First-principles data

* monoclinic Hf2 O8 Si1 W1 in Pm, No. 6: PBEsol volume per atom 10.9 Å3/atom
* tetragonal Nb1 O5 Ta1 in I4mm, No. 107: PBEsol enthalpy of formation -2.69 eV/atom
* rhombohedral O6 Sc2 Sr1 Ti1 in R32, No. 155: PBE (remark: doubtful) reciprocal of the direction-averaged inverse hole effective mass 1.684 m_0
* monoclinic Mg3 O4 Zn1 in C2/m, No. 12, +6.75% shear strain between [100] and [010]: PBEsol electron band mass 0.31 m_0
* CoNiCu2 in Pmm2: r2SCAN calculated E_gap 0.00 eV
* 3C-Ag: PBEsol density of states within about 0.2 eV of the Fermi energy 0.263 states/eV per atom, avg. Fermi velocity vF 14.21 10⁵ m/s, temperature of fusion (T_fus) 1201 K; vs measured: melting point = 1235 K (fcc)
* tetragonal Mg1 O2 Zn1 in I-42d, No. 122, -0.5% biaxial strain in the (100) plane: PBEsol calculated E_gap 1.93 eV; vs measured: Mg0.5Zn0.5O (alloy): band gap = 4.5 eV (film, metastable solid solution)
* monoclinic Mg4 O5 Zn1 in C2/m, No. 12: PBE lowest Γ-point phonon frequency excluding acoustic modes (imaginary reported as negative) 138.1 cm-1, orientationally averaged electronic relative permittivity εr,∞ 3.518, orientationally averaged refractive index in the long-wavelength limit 1.876
* monoclinic NiWO4, no spin: LDA+U (remark: doubtful: it includes the strain energy of another functional's geometry) total energy minus that of the run with ferromagnetic starting moments 2055 meV per Ni atom
* trigonal C1 Ge2 in P-3m1, No. 164: PBE volume per atom 17.7 Å3/atom
* monoclinic Mo1 Nb1 Si6 Ta1 in P2, No. 3: PET-MAD-S 1.6 (machine-learned potential) (remark: without LO-TO splitting) highest-frequency Γ mode without LO–TO splitting 410 cm-1
* CuAlTi2O6 in R3, -1.2% biaxial strain in the (0001) plane: MACE-MPA-0 (machine-learned potential) volume per atom 10.0 Å3/atom
* orthorhombic NaBF4: HSE06@PBE calculated minimum vertical band gap 10.56 eV
* L12 Pt3Ga in Pm-3m, No. 221: BLYP avg. Fermi velocity vF 3.199 10⁵ m/s, Hill shear modulus 51.52 GPa, modulus of elasticity (Hill average) 140.5 GPa, elastic stiffness constant C11 222.4 GPa, elastic stiffness constant C12 145.7 GPa, elastic stiffness constant C44 62.78 GPa
* hexagonal Cl3 Mn2 N3 Sc2 in P-6m2, No. 187: PBE magnetic moment 0.67 μ_B/atom
* monoclinic Ge1 Mg4 O8 Si1 in C2/m, No. 12: PBE enthalpy of formation -2.50 eV/atom
* orthorhombic Al1 In3 P3 Sb1 in Amm2, No. 38: LAK density of states within about 0.2 eV of the Fermi energy 0.356 states/eV per atom
* monoclinic Mg1 O4 Zn3 in Cm, No. 8, +3.6% shear strain between [010] and [100]: LDA energy relative to the unstrained structure 1.846 meV/atom, shear stress τ 1.452 GPa
* tetragonal Pd1 S1 in P42/mmc, No. 131: PBEsol lowest Γ-point phonon frequency excluding acoustic modes (imaginary reported as negative) 110.3 cm-1
* Ca2MnCr3O9 in P21/m: PBE+U magnetic moment 0.73 μ_B/atom
* Ta2O5 in Pmmn: LDA relative energy E_rel (reference: C2/m structure) -20.77 meV/atom
* TiTaWMo in Cmm2: LDA lattice parameter a 3.167 Å, unit-cell parameter b 4.519 Å, unit cell dimension c 8.761 Å, ρ 13.47 g/cm^3, mean nearest-neighbour (NN) spacing 2.675 Å, distance from tantalum to the closest atom in its first coordination shell 2.728 Å
* orthorhombic Ge2 Ti1 Zr1 in Amm2, No. 38: LDA density of states within about 0.2 eV of the Fermi energy 0.421 states/eV per atom
* rhombohedral Ge1 Li8 O6 in R-3, No. 148: PBE (remark: doubtful) reciprocal of the direction-averaged inverse hole effective mass 1.370 m_0